Calculations on K2NiF4-type K2MnF4 with DFT-HSE06 yield a calculated largest energy gap near the Fermi level of 4.758 eV, a calculated highest occupied to lowest unoccupied eigenvalue gap of 4.758 eV and a highest spin moment of any atom of 4.216 μ_B. In experiments on it, the ordered moment is 4.54 μB (K2NiF4 type, single crystal, for Mn, 4.2 K, neutron scattering).